r²SCAN shifted to the HSE06 gap run on Ba1 P14 Zn1 in Pnma, #62 finished: refractive index for 589 nm light polarised parallel to the a-axis = 3.39, refractive index n_b at 589 nm = 3.60, refractive index n_c at 589 nm = 3.56
r²SCAN shifted to the HSE06 gap+SOC run on C12H12BiBr3N2 in P-1, #2 finished: n at 589 nm along the indicatrix axis 34° from the crystallographic c axis = 1.90, refractive index at 589 nm for light polarized at 37° to b = 1.97, 589 nm refractive index along an indicatrix axis inclined at 51° to a = 2.12
r²SCAN+U shifted to the HSE06 gap run on Ce1 Hf2 Mo1 O8 in Cmmm, #65 finished: refractive index for 589 nm light polarised parallel to the a-axis = 2.53, refractive index n_b at 589 nm = 2.38, refractive index n_c at 589 nm = 4.93
r²SCAN shifted to the HSE06 gap run on H3 Li1 O5 S1 in Pna21, #33 finished: refractive index for 589 nm light polarised parallel to the a-axis = 1.52, refractive index n_b at 589 nm = 1.54, refractive index n_c at 589 nm = 1.50
r²SCAN+rVV10 shifted to the HSE06 gap run on Cr2 Ge1 Se6 Tl2 in C2/m, #12 finished: n at 589 nm along the indicatrix axis 26° from the crystallographic c axis = 3.77, 589 nm refractive index along an indicatrix axis inclined at 11° to a = 4.07, refractive index n_b at 589 nm = 4.02
r²SCAN shifted to the HSE06 gap run on Cu2ZnSnS4 in Pmn21 finished: refractive index for 589 nm light polarised parallel to the a-axis = 2.72, refractive index n_b at 589 nm = 2.97, refractive index n_c at 589 nm = 3.01; vs experiment: Cu2ZnSnS4 (I-4): refractive index 2.817 (at 590.4 nm, 300 K, spectroscopic ellipsometry), refractive index 1.912 (at 193.7 nm, 300 K, spectroscopic ellipsometry)
r²SCAN+rVV10 shifted to the HSE06 gap run on Er1 Pu1 Rb2 Te4 in P2/m, #10 finished: refractive index n for 589 nm light polarised almost normal to the a–b plane = 2.40, 589 nm refractive index along an indicatrix axis inclined at 5° to a = 2.73, refractive index n_b at 589 nm = 2.75
r²SCAN shifted to the HSE06 gap run on InAl2N3 in Cmc21 finished: refractive index for 589 nm light polarised parallel to the a-axis = 2.23, refractive index n_b at 589 nm = 2.23, refractive index n_c at 589 nm = 2.26
r²SCAN shifted to the HSE06 gap run on Cr2 H6 In3 O14 Rb1 in R-3m, #166 finished: refractive index at 589 nm (E ⊥ c) = 1.90, refractive index n_c at 589 nm = 1.94
r²SCAN shifted to the HSE06 gap run on Cs4 O6 Os1 in R-3c, #167 finished: refractive index at 589 nm (E ⊥ c) = 2.21, refractive index n_c at 589 nm = 2.28
r²SCAN shifted to the HSE06 gap run on KCuCl2F in I4/mcm finished: refractive index at 589 nm (E ⊥ c) = 1.97, refractive index n_c at 589 nm = 1.94
r²SCAN+U+rVV10 shifted to the HSE06 gap run on KMn2InCl8 in C2/m finished: 589 nm refractive index along an indicatrix axis inclined at 16° to a = 1.78, refractive index n_b at 589 nm = 1.81, n at 589 nm along the indicatrix axis 28° from the crystallographic c axis = 1.83
r²SCAN+U shifted to the HSE06 gap run on Al6 B2 Fe1 Mg1 O18 Si2 in Pmc21, #26 finished: refractive index for 589 nm light polarised parallel to the a-axis = 1.63, refractive index n_b at 589 nm = 1.64, refractive index n_c at 589 nm = 1.61
r²SCAN shifted to the HSE06 gap run on ordered Hg0.5Zn0.5Se2C2N2 in I-4, #82 finished: refractive index at 589 nm (E ⊥ c) = 2.16, refractive index n_c at 589 nm = 2.00
r²SCAN shifted to the HSE06 gap run on Ag5 Ba2 Lu1 S6 in C2/m, #12 finished: refractive index n_b at 589 nm = 2.63, 589 nm refractive index along an indicatrix axis inclined at 25° to a = 2.71, n at 589 nm along the indicatrix axis 31° from the crystallographic c axis = 2.74
r²SCAN shifted to the HSE06 gap run on Sc2Se3 in P-1 finished: n at 589 nm along the indicatrix axis 21° from the crystallographic c axis = 3.18, 589 nm refractive index along an indicatrix axis inclined at 25° to a = 3.23, refractive index at 589 nm for light polarized at 14° to b = 3.24
r²SCAN+rVV10 shifted to the HSE06 gap run on CsH2F in Pmmn finished: refractive index for 589 nm light polarised parallel to the a-axis = 1.50, refractive index n_b at 589 nm = 1.47, refractive index n_c at 589 nm = 1.48
r²SCAN+U shifted to the HSE06 gap run on Ba2 La1 O6 W1 in P21/c, #14 finished: refractive index n for 589 nm light polarised normal to (001) = 1.97, refractive index n_b at 589 nm = 2.10, refractive index for 589 nm light polarised parallel to the a-axis = 2.10
r²SCAN+U shifted to the HSE06 gap run on F4 Ni1 Sr1 in Cmcm, #63 finished: refractive index for 589 nm light polarised parallel to the a-axis = 1.53, refractive index n_b at 589 nm = 1.51, refractive index n_c at 589 nm = 1.52
r²SCAN+rVV10 shifted to the HSE06 gap run on C12H13CdNO6S2 in P21, #4 finished: n at 589 nm along the indicatrix axis 8° from the crystallographic c axis = 1.67, refractive index n_b at 589 nm = 1.76, refractive index at 589 nm nearly normal to the bc plane = 1.82
r²SCAN+U shifted to the HSE06 gap run on Br4 I2 Tl2 U1 in C2/m, #12 finished: refractive index n_b at 589 nm = 2.06, 589 nm refractive index along an indicatrix axis inclined at 47° to a = 2.06, n at 589 nm along the indicatrix axis 14° from the crystallographic c axis = 2.09
r²SCAN shifted to the HSE06 gap run on As1 F6 H1 K2 in P1, #1 finished: 589 nm refractive index along an indicatrix axis inclined at 48° to a = 1.40, 589 nm refractive index along an indicatrix axis inclined at 47° to a = 1.44, n at 589 nm along the indicatrix axis 20° from the crystallographic c axis = 1.47
r²SCAN+rVV10 shifted to the HSE06 gap run on I1 Nb1 Se1 in R3m, #160 finished: refractive index at 589 nm (E ⊥ c) = 2.95, refractive index n_c at 589 nm = 3.05
r²SCAN+rVV10 shifted to the HSE06 gap run on Ag1 P2 Se6 V1 in P1, #1 finished: refractive index n for 589 nm light polarised almost normal to the a–b plane = 2.50, refractive index at 589 nm for light polarized at 55° to b = 3.07, 589 nm refractive index along an indicatrix axis inclined at 26° to a = 3.42
r²SCAN+U shifted to the HSE06 gap run on Cr5O2(PO4)2 in P-1 finished: n at 589 nm along the indicatrix axis 33° from the crystallographic c axis = 1.85, 589 nm refractive index along an indicatrix axis inclined at 42° to a = 1.86, refractive index at 589 nm for light polarized at 12° to b = 1.91
r²SCAN shifted to the HSE06 gap run on Cd1 Cl1 O4 Tc1 in C2/m, #12 finished: refractive index n_b at 589 nm = 1.96, refractive index for 589 nm light polarised parallel to the a-axis = 1.98, refractive index n for 589 nm light polarised normal to (001) = 2.00
r²SCAN+U shifted to the HSE06 gap run on Fe1 Ni2 O24 P6 V3 in P1, #1 finished: n at 589 nm along the indicatrix axis 43° from the crystallographic c axis = 1.63, refractive index at 589 nm for light polarized at 22° to b = 1.82, 589 nm refractive index along an indicatrix axis inclined at 39° to a = 1.91
r²SCAN shifted to the HSE06 gap run on ordered Rb1.5K0.5TlF3 in C2/m, #12 finished: refractive index n for 589 nm light polarised normal to (001) = 1.66, refractive index for 589 nm light polarised parallel to the a-axis = 1.67, refractive index n_b at 589 nm = 1.67
r²SCAN shifted to the HSE06 gap run on Cs1 Cu1 F4 Rb1 in Cmcm, #63 finished: refractive index for 589 nm light polarised parallel to the a-axis = 1.56, refractive index n_b at 589 nm = 1.52, refractive index n_c at 589 nm = 1.56
r²SCAN+rVV10 shifted to the HSE06 gap run on Br1 Cl5 Cs2 Tc1 in I4mm, #107 finished: refractive index at 589 nm (E ⊥ c) = 1.94, refractive index n_c at 589 nm = 2.00
r²SCAN shifted to the HSE06 gap run on F12 K1 Rh3 Tl2 in R-3m, #166 finished: refractive index at 589 nm (E ⊥ c) = 1.88, refractive index n_c at 589 nm = 1.84
r²SCAN shifted to the HSE06 gap run on Ag1 La2 S5 Y1 in Cmc21, #36 finished: refractive index for 589 nm light polarised parallel to the a-axis = 2.91, refractive index n_b at 589 nm = 2.95, refractive index n_c at 589 nm = 2.90